Simulation summary

Calculations on a surface Al atom (bonded to 3 O, and to N of the adsorbate; 0.4 Å above the adsorbate-free surface's top heavy atom) beside intact adsorbed SiMe3(NMe2) on bare (0001) surface of α-Al2O3 (coverage 0.73 per nm²) with HSE06 ΔSCF on r2SCAN+rVV10 geometries (remark: its lab check passed, but had no case like this; its calibration, in a metal, may not carry over) yield an Al 2p3/2 BE (vs. E_vac of the adsorbate-free surface, one-point calibration to experiment) of 78.07 eV.